Simulation summary

P in place of one Co atom 0.2 Å below the Al/Co-terminated CoAl(110) surface, P relaxes off the site by rev-vdW-DF2 (remark: this method missed its lab check on pure metals) => substitution energy of P for Co (P referenced to gas-phase PH3 minus 3/2 H2, Co to ferromagnetic bulk Co) -0.39 eV, solute segregation energy (zero at the corresponding site 4.1 Å deep, negative where this site is more stable) -2.47 eV
the reaction CH3CH(CH3)NCHCNCH(CH3)CH3* → CH3CH(CH3)NCHC* + CH3CH(CH3)N* on Si-terminated CoSi2(111) by RPBE//rev-vdW-DF2 (remark: not checked against measurements) => reaction energy with each species adsorbed separately 0.42 eV
gas-phase reaction Ta(NEtMe)5 + NH3 → Ta(NH2)(NEtMe)4 + HNEtMe by ωB97M(2)//PBE0-D3(BJ) (remark: not checked against measurements) => reaction enthalpy at 298 K -0.6 kJ mol⁻¹
interstitial Rb impurity in hydrogenated silicon nitride dielectric (amorphous SiN:H, [H] = 20 at.%), q = +1, E_F = E_g/2 above the VBM, average of the lowest-energy sites of all cells by HSE06 on r2SCAN geometries (remark: not checked against measurements; the glass is a bond-switching model; the guest binds to a flaw of the glass in some cells) => incorporation energy relative to an isolated Rb atom -1.56 eV
gaseous Rh(CO)(PH3), name: carbonyl(phosphine)rhodium by ωB97M-V//ωB97X-D3(BJ) (remark: not checked against measurements; unsure, as CCSD(T) disagrees) => vertical EA 0.67 eV, adiabatic electron affinity 1.03 eV, negative-ion vertical detachment energy 1.57 eV
gas-phase reaction CuCp(vtms) → CuCp + SiMe3(vinyl), vtms: vinyltrimethylsilane by a collision-limit estimate on PBE0-D3(BJ) (remark: not checked against measurements) => common logarithm of an upper bound on the high-pressure-limit rate constant in s⁻¹ at 200 °C -2.5, common logarithm of an upper bound on the high-pressure-limit rate constant in s⁻¹ at 300 °C 1.3, common logarithm of an upper bound on the high-pressure-limit rate constant in s⁻¹ at 400 °C 3.9
am-SiO2 with a surface OH concentration of 4.1 per nm², Si atom (in Cl4Si2; bonded to Cl and Si, and to 2 O of the surface) of the adsorbed product of the step O-H* + O-Si(SiCl3)Cl2* → (O)2Si(SiCl3)Cl* + HCl (earlier: Si2Cl6 binds at O-H and loses Cl as HCl; SiCl3 = trichlorosilyl), 0.69 nm⁻² coverage by r2SCAN+rVV10 (remark: one small patch, and a learned potential made the glass; the surface is metastable, as it has a lower form; the product may have lower forms) => Si–Cl bond length 2.04 Å, d_Si-Si 2.34 Å, adsorbate–surface Si–O bond length 1.64 Å, height h above the top non-H atom of the adsorbate-free slab 0.1 Å
conversion of surface-bound cyclo[C(CCH)CHCH(O)CHCH] to cyclo[C(CC)CHCH(O)CHCH] by O adatoms, with OH* as co-product, on Ru(10-11) by r2SCAN+rVV10//rev-vdW-DF2 (remark: not checked against measurements) => reaction energy with each species adsorbed separately 0.44 eV
gas-phase reaction HfF4(PH3) → HfF4 + PH3 by PBE0-D3(BJ) => interatomic distance from hafnium to the phosphorus atom of the leaving ligand in the reactant 2.951 Å, total WMBO to the leaving ligand 0.31, relaxed stretching force constant of the bond being broken 38 N/m, Bader fragment charge of the leaving ligand before dissociation 0.10 e, electronic dissociation energy to frozen fragments 66 kJ mol⁻¹
hydroxylated monoclinic ZrO2(-111), with 4.5 bridging OH per nm², MoO2Cl2 adsorbed on a full inhibitor layer of bis(dimethylamino)dimethylsilane (bound by SiMe2(NMe2)2 + H* → SiC4H12N* + C2H7N; 2.3 per nm²), less one molecule per cell,, 1.33 nm² cell, gas at 10 Pa by transition-state theory on r2SCAN+rVV10 (remark: not checked against measurements; with estimated vibrations) => log10 of the fractional coverage of physisorbed or chemisorbed intact molecules in equilibrium with the gas at 400 °C, not counting reactions 0.0
(2×1)-reconstructed Si(100) surface with each dimer atom capped by a single H, band of the antisymmetric C-H stretch of CH3 bonded to Si (6 modes per cell) at the reacting site after the step Si-H* + SiMe3Cl → Si-SiMe3* + HCl, lateral cell size 1.2 nm² by DFT-PBEsol (remark: the product may have lower forms) => intensity-weighted average harmonic wavenumber 3031 cm⁻¹
tetragonal (P42/nmc) ZrO2 with Ga on 6.25% of the cation sites and compensating vacancies on 1.56% of the O sites, clamped to the polar phase's (111) plane at +2% biaxial strain, in its own lowest orientation, one quasi-random Zr30Ga2O63 cell by DFT (LDA) (remark: the same calculation in r2SCAN+rVV10 missed its lab check; the tetragonal cell is distorted, and is tetragonal only on average; linear only in small fields) => direction-averaged clamped-strain static permittivity 42.4, strain-clamped static relative permittivity normal to the film, c axis at about 55° to the normal 33.1, minimum principal value of the static relative permittivity tensor at fixed strain 21.1, intermediate principal static dielectric constant at constant strain 45.7, maximum principal value of the clamped static dielectric tensor (constant strain) 60.3
a shorted capacitor of wurtzite Al0.67Sc0.33N (0001) between Si-ended NiSi2(111) electrodes, 8 cation planes thick, ordered alloy with zigzag chains of the rarer cation, fluorite-type NiSi2 strained to fit the film, abrupt single-domain model by PBEsol on r2SCAN+rVV10 geometries (remark: not checked against measurements) => internal electric field along the film normal (positive along the polarization) 0.5 MV/cm
gaseous RhBr3 by ωB97M(2)//PBE0-D3(BJ) (remark: a ground state's spin is unsure) => S–T gap (positive when the singlet is lower) 14.8 kJ mol⁻¹, energy of the quintet relative to the singlet 43.6 kJ/mol
the reaction AlH3F* + WOF3* → WHOF3* + AlH2F* on W(110) by RPBE//rev-vdW-DF2 (remark: this method puts whole depositions too far uphill) => reaction energy with each species adsorbed separately 0.78 eV
a free-standing (010) film of 3 cation layers cut from monoclinic (P21/c) HfO2, bare by LDA on r2SCAN+rVV10 geometries (remark: not checked against measurements; it may have no barrier to the lower form; only metastable) => surface energy γ (mean of both faces) 2.5 J m⁻², energy difference E − E_m (m: bulk monoclinic P21/c phase) 1343.7 meV per cation, magnitude of the vacuum-level offset between the two faces 0.00 eV